First-principles data

gas-phase reaction SiF(OMe)3 → Si(OMe)3 + F
functional: r2SCAN-D4//PBE0-D3(BJ)
BDE at 298 K: 666.8 kJ/mol

the gas-phase reaction TiMeCl3 → TiCl3 + Me
functional: r2SCAN-D4//PBE0-D3(BJ)
BDE at 298 K: 226.3 kJ/mol

gas-phase reaction BCl2(acac) → BCl2 + acac, acac: acetylacetonato
functional: r2SCAN-D4//PBE0-D3(BJ)
remark: not checked against measurements
BDE at 298 K: 535.4 kJ/mol

the gas-phase reaction Ag(OMe) → Ag + OMe
functional: r2SCAN-D4//PBE0-D3(BJ)
remark: not checked against measurements
BDE at 298 K: 161.9 kJ/mol

the gas-phase reaction SiH3(NsBu2) → SiH3 + NsBu2
functional: PBE0-D3(BJ)
remark: not checked against measurements
BDE at 298 K: 343.2 kJ/mol
entropy of reaction, ΔS_rxn (T = 298 K, P = 1 bar): 171 J/(mol K)

gas-phase reaction HfF4(CO) → HfF4 + CO
functional: CCSD(T)//PBE0-D3(BJ)
remark: not checked against measurements
BDE at 298 K: 27.3 kJ/mol

gas-phase reaction ZrH(OMe)3 → Zr(OMe)3 + H
functional: CCSD(T)//PBE0-D3(BJ)
remark: not checked against measurements
BDE at 298 K: 311.9 kJ/mol

gas-phase reaction As(NEt2)3 → As(NEt2)2 + NEt2
functional: ωB97M-V//PBE0-D3(BJ)
remark: not checked against measurements
BDE at 298 K: 230.5 kJ/mol
Gibbs free energy of reaction at 298 K and 1 bar: 164 kJ/mol
Gibbs free energy of reaction at 500 K and 1 bar: 119 kJ/mol
Gibbs free energy of reaction at 700 K and 1 bar: 75 kJ/mol

gas-phase reaction AuCl(PF3) → AuCl + PF3
functional: ωB97M(2)//PBE0-D3(BJ)
remark: this method missed its lab check
BDE at 298 K: 225.2 kJ/mol

gas-phase reaction Sc(thd)3 → Sc(thd)2 + thd, thd: 2,2,6,6-tetramethyl-3,5-heptanedionato
functional: PBE0-D3(BJ)
remark: not checked against measurements; the functionals disagree widely
BDE at 298 K: 467.0 kJ/mol
entropy of reaction, ΔS_rxn (T = 298 K, P = 1 bar): 227 J/(mol K)

gas-phase reaction GaCl(OH)2 → Ga(OH)2 + Cl
functional: PBE0-D3(BJ)
remark: not checked against measurements
BDE at 298 K: 410.8 kJ/mol
entropy of reaction, ΔS_rxn (T = 298 K, P = 1 bar): 133 J/(mol K)

the gas-phase reaction ZnMe(NHiPr) → ZnMe + NHiPr
functional: CCSD(T)//PBE0-D3(BJ)
remark: not checked against measurements
BDE at 298 K: 345.5 kJ/mol

the gas-phase reaction Zr(NMe2)3(OPh) → Zr(NMe2)3 + OPh
functional: ωB97M(2)//PBE0-D3(BJ)
remark: not checked against measurements
BDE at 298 K: 430.0 kJ/mol

gas-phase reaction Ga(NMe2)2(OiPr) → Ga(NMe2)2 + OiPr
functional: ωB97M(2)//PBE0-D3(BJ)
remark: not checked against measurements
BDE at 298 K: 389.3 kJ/mol

gas-phase reaction Hf(NHMe)(NMe2)3 → Hf(NMe2)3 + NHMe
functional: ωB97M-V//PBE0-D3(BJ)
remark: not checked against measurements
BDE at 298 K: 415.4 kJ/mol
Gibbs free energy of reaction at 298 K and 1 bar: 366 kJ/mol
Gibbs free energy of reaction at 500 K and 1 bar: 331 kJ/mol
Gibbs free energy of reaction at 700 K and 1 bar: 296 kJ/mol

gas-phase reaction ZrCl3(O2CH) → ZrCl3 + O2CH
functional: ωB97M(2)//PBE0-D3(BJ)
remark: not checked against measurements
BDE at 298 K: 511.7 kJ/mol